First-principles data

formula & space group & case & functional & remark & ionization potential [eV] \\
\hline
(100) orthorhombic europium(III) fluoride surface & - & 9.9 Å thin film & DFT (r2SCAN) & - & 7.25 \\
CaHSBr & P63mc & (11-20) surface, 4.3 Å film & DFT-LDA & - & 7.05 \\
monoclinic ordered Sb2S0.5Te2.5 & Cm & atomically thin sheet, 1 ML & HSEsol & doubtful & 5.18 \\
(100) triclinic S1 Sc1 Se1 surface & P-1 & 11.2 Å thin film & DFT (r2SCAN) & doubtful: the k-mesh, or the interpolation on it, may be too coarse & 4.81 \\
(11-20) rhombohedral ordered In0.6Ga0.4As0.4Sb0.6 surface & R3m & 6.6 Å thin film & SOGGA & - & 4.70 \\
(100) tetragonal Cs2 Mg1 Sn1 Te4 surface & I-42m & 13.6 Å thin film & TASK & - & 5.58 \\
monoclinic Nb2 S6 Se4 Sn3 & Cm & atomically thin sheet, 1 ML & DFT-LDA & doubtful & 5.71 \\
(100) orthorhombic europium(II) iodide surface & Pnma & 12.1 Å thin film & DFT (PBEsol) & - & 3.83 \\